| compound | symmetry | system | functional | remark | substitution energy [eV] |
|---|---|---|---|---|---|
| In2ScKBr6 | R3 | point defect Pb_In (site 2 of 2), substitution level 1/6 | LDA | doubtful: it includes the strain energy of another functional's geometry | 1.15 |
| Cd3Mg2Se2Te3 | Cm | point defect Sb_Te (site 2 of 3), substitution level 1/9 | GGA-PBEsol | doubtful | 1.70 |
| Pb5STe4 | C2/m | point defect Bi_Pb (next to 6 Te), substitution level 1/15 | HSE | - | 1.16 |
| CdHg2S2Se | Cmc21 | As substituting for Se, 1 in 6 | PET-OMat-S (machine-learned potential) | - | 1.36 |
| ZnC | P-3m1 | B substituting for C, 1 in 18 | rVV10 | - | 0.16 |
| MoWS2Te2 | - | point defect Cl_S (next to 1 Mo and 2 W) in a sheet, substitution level 1/12 | HSE | doubtful: it includes the strain energy of another functional's geometry | 1.35 |
| Al3GaSc2N6 | P4mm | point defect Ti_Sc (site 1 of 2), substitution level 1/8 | optB86b-vdW | doubtful: it includes the strain energy of another functional's geometry | 0.45 |
| SbGaS2Te | Cc | Bi substituting for Te, 1 in 6 | r²SCAN | doubtful: it includes the strain energy of another functional's geometry | 0.84 |
| low quartz (SiO2) | - | point defect Bi_Si, substitution level 1/9 | GGA-PBEsol | - | 7.32 |
| Au3Cu | Pm-3m | Al substituting for Cu, 1 in 8 | PET-MAD-S 1.6 (machine-learned potential) | - | -0.65 |
| zinc blende ZnS | - | point defect Nb_Zn, substitution level 1/16 | GGA-PBEsol | - | 2.86 |
| B4C | Cm | point defect As_C (site 1 of 3), substitution level 1/12 | PET-OMat-S (machine-learned potential) | - | 2.34 |
| Al5InP3Sb3 | P3m1 | point defect Pb_In, substitution level 1/4 | r2SCAN+rVV10 | doubtful | 0.98 |
| beta-Nb2C | P-31m | point defect B_C (site 2 of 2), substitution level 1/9 | GGA-PBEsol | - | 0.94 |
| Sc6RuP2 | P31m | Ti substituting for Sc (11-fold site), 1 in 18 | r2SCAN+SOC | doubtful: it includes the strain energy of another functional's geometry | 0.55 |
| LaAg8Cu4 | C2/m | Pt substituting for Ag (14-fold site), 1 in 16 | PET-MAD-S 1.6 (machine-learned potential) | - | -0.67 |
| Y2CaSe4 | Imma | point defect P_Se (4-fold site), substitution level 1/32 | optPBE-vdW | doubtful: it includes the strain energy of another functional's geometry | 2.56 |
| Cu2ZnSiS4 | Pmn21 | Pb substituting for Zn, 1 in 4 | HSE | doubtful: it includes the strain energy of another functional's geometry | 1.52 |
| NiAs-type TiSe | P63/mmc | Re substituting for Ti, 1 in 18 | r2SCAN+SOC | doubtful: it includes the strain energy of another functional's geometry | 3.78 |
| GeSb4Se4 | P-3m1 | point defect As_Ge, substitution level 1/4 | SCAN+rVV10 | doubtful | 1.01 |
| PtZrSe2Te2 | P3m1 | point defect Bi_Se (next to 3 Zr), substitution level 1/8 | LDA | doubtful: it includes the strain energy of another functional's geometry | 1.97 |
| cubic Laves phase Cr2Nb | - | point defect Sc_Nb, substitution level 1/8 | HSE | - | 0.14 |
| Al4NPAs2 | Pmm2 | point defect S_N, substitution level 1/4 | GGA-PBEsol | - | -0.50 |
| orthorhombic PtSi | Pnma | Al substituting for Pt, 1 in 16 | HSE | doubtful | 2.35 |